According to r2SCAN meta-GGA, triclinic Mn₇O₁₂ (space group P-1) has a ΔH_f of -2.0 eV atom⁻¹.
According to GGA-PBE, triclinic LuPbRbF₆ (space group P-1) (nonmagnetic calculation) has a ΔH_f of -3.2 eV atom⁻¹.
According to r2SCAN meta-GGA, orthorhombic AlCuY (space group Cmcm) has a ΔH_f of -0.4 eV atom⁻¹.
According to r2SCANh, orthorhombic YLiS₂ (space group Pmmn) has a ΔH_f of -2.1 eV atom⁻¹.
At the r2SCAN meta-GGA level, trigonal Tm₂O₂Te (space group P-3m1) shows a ΔH_f of -3.2 eV atom⁻¹.
According to optB86b-vdW, hexagonal SnBrCl (space group P6₃mc) has a ΔH_f of -0.9 eV atom⁻¹.
According to r2SCAN+rVV10, tetragonal SnIn₂ZnSb₄ (space group I-42m) has a ΔH_f of -0.1 eV atom⁻¹.
At the r2SCAN+U level, triclinic Ni₃Hg₂F₁₅ (space group P1) shows a ΔH_f of -1.6 eV atom⁻¹.
According to r2SCAN meta-GGA, cubic HfOs₂Ge (space group Fm-3m) (nonmagnetic calculation) has a ΔH_f of -0.3 eV atom⁻¹.
At the r2SCAN meta-GGA level, Hf6Pt16Si7 (space group Fm-3m) shows a ΔH_f of -1.0 eV atom⁻¹.
At the r2SCAN+U level, monoclinic VRb₂O₃ (space group C2/m) shows a ΔH_f of -2.2 eV atom⁻¹.
At the r2SCAN0 level, hexagonal AcK₃Br₆ (space group P-6m2) shows a ΔH_f of -2.2 eV atom⁻¹.
According to r2SCAN meta-GGA, monoclinic CoGeAs (space group P2₁/c) has a ΔH_f of -0.1 eV atom⁻¹.
At the r2SCAN+rVV10 level, monoclinic CoKCl₃ (space group C2/c) shows a ΔH_f of -1.4 eV atom⁻¹.
According to r2SCAN meta-GGA, hexagonal CaOHCl (space group P6₃mc) has a ΔH_f of -2.4 eV atom⁻¹.
At the r2SCAN meta-GGA level, monoclinic CuAs₂Cl (space group P2₁/m) shows a ΔH_f of -0.3 eV atom⁻¹.